| Formula | Space group | System | Method | Remark | Result |
|---|---|---|---|---|---|
| Sr₂Pd₃PtSb₄ | P4̄m2 | 121Sb Mössbauer spectrum | DFT (r2SCAN) | - | mean isomer shift δ with respect to InSb 0.29 mm/s |
| Cs₂AgAuCl₆ | Fm3̄m | - | r2SCAN+rVV10 | - | theoretical density 4.88 g/cm3 |
| BaAg₆Al₄ | P6̄m2 | - | DFT (r2SCAN) | - | ρλ product along the least favorable axis 16.9 ×10⁻¹⁶ Ω m² |
| C10H12N2O2S | P-1 | - | r2SCAN+rVV10 | - | mh* at 2° from [011] 5.3 m0 |
| Y5HfRh6 | Immm | - | DFT (r2SCAN) | - | E_form -0.88 eV atom⁻¹ |
| U₂N₂S | P3̄m1 | - | DFT (r2SCAN) | - | E_form -1.89 eV atom⁻¹ |
| CePmO₂Te | I4mm | - | DFT (r2SCAN) | - | NV (300 K) 1.2e+21 per cm³; spacing between the uppermost valence band and the next one of like spin 1.24 eV; magnitude of the VBM offset between spin channels 1.32 eV |
| NiCu | P6₃/mmc | - | DFT (r2SCAN) | - | Cu NQCC (absolute value) 3.28 MHz; max. NQR freq. (Cu) 1.64 MHz |
| Ce(OH)2Cl | P21/m | - | r2SCAN+U | - | Ce atomic magnetic moment μ(Ce) 0.95 μ_B |
| Na₃WO₃F₃ | R3 | - | DFT (r2SCAN) | - | ab-plane hole mass 9.6 m0 |
| Mo₅Cr | Cmmm | - | DFT (r2SCAN) | - | average imaginary part of the interband relative permittivity (800–2500 nm) 59 |
| Cs2UOBr5 | I4mm | - | r2SCAN+U | - | O 2p electron count per atom (filled states) 4.3; band center ε_2p − E_VBM of occupied O states -2.78 eV; Br 4p electron count per atom (filled states) 5.4; band center ε_4p − E_VBM of occupied Br states -1.48 eV |
| SiB₆ | R3̄m | - | DFT (r2SCAN) | - | average volume of silicon atoms by Bader partitioning 10.1 Å³; average volume of boron atoms by Bader partitioning 9.1 Å³ |
| Tl₄HoTm₃S₈ | R3̄m | - | r2SCAN+rVV10 | - | electron mass m* in the basal (ab) plane 1.0 m0; me*[001] 0.64 m0 |
| Bi₂InSe₄ | R3̄m | - | r2SCAN+rVV10 | metallic, and in good metals electrons carry most of the heat | Wiedemann-Franz electronic thermal conductivity κel at 300 K in PBEsol with spin-orbit coupling 2.7 W/mK; Pugh's ductility index (B/G) 3.03; longitudinal acoustic velocity 2.68 km/s; speed of sound (transverse waves) 1.28 km/s; average elastic wave velocity vm 1.44 km/s; TD 142 K; minimum lattice thermal conductivity 0.32 W/mK |
| KCeCuCl6 | C2/c | - | r2SCAN+rVV10 | - | volume 28.9 Å3/atom |
| HfZr3Au2 | P4mm | - | DFT (r2SCAN) | - | partial DOS of Hf 5d states at EF per eV and Hf atom 0.29; partial DOS of Zr 4d states at EF per eV and Zr atom 0.36; partial DOS of Au 5d states at EF per eV and Au atom 0.046 |
| KCuZnS₂ | Cmme | - | DFT (r2SCAN) | - | EFG Vzz (S) 2.00 ×10²¹ V/m²; EFG asymmetry (S) 0.18; S NQCC (absolute value) 3.36 MHz; max. NQR freq. (S) 1.69 MHz |
| Ag₅SnSe₅ | C2/m | - | DFT (r2SCAN) | - | σ_abs/V for a small spherical nanoparticle in water at λ = 400–700 nm 13 μm²/μm³; σ_abs/V for a small spherical nanoparticle in water at λ = 700–1350 nm 13 μm²/μm³ |
| V₁₅Rh | Pm3̄m | - | DFT (r2SCAN) | - | EFG Vzz (Rh) 0.00 ×10²¹ V/m² |
| LiSr₄Ag₃ | Pmm2 | - | DFT (r2SCAN) | - | EFG Vzz (Li) 0.08 ×10²¹ V/m²; EFG asymmetry (Li) 0.94; Li NQCC (absolute value) 0.078 MHz; max. NQR freq. (Li) 0.044 MHz |
| C₁₂H₁₄O₄Zn | Cc | - | r2SCAN+rVV10 | - | C46 3.0 GPa |
| MnFe2 | C2/m | - | DFT (r2SCAN) | - | bulk modulus 111 GPa |
| KBe2PuCl8 | R-3 | - | r2SCAN+rVV10 shifted to the HSE06 gap | - | RI at 589 nm (polarization ⊥ c) 1.70; index of refraction for c-polarized light (589 nm) 1.71 |